First-principles data

| formula | system | method | remark | core-level Zr 3d5/2 binding-energy shift (relative to the substrate's own line) [eV] |
|---|---|---|---|---|
| hydroxylated monoclinic ZrO2(-111), with 4.5 bridging OH per nm² | Zr atom (in Br3Zr; bonded to 3 Br, and to 3 O of the surface) of the adsorbed product of the step O-H* + ZrBr4 → O-ZrBr3* + HBr, coverage 0.75 per nm² | PBEsol ΔSCF on r2SCAN+rVV10 geometries | its lab check passed, but had no case like this; the product may have lower forms; less sure for a transition metal in a compound | 0.28 |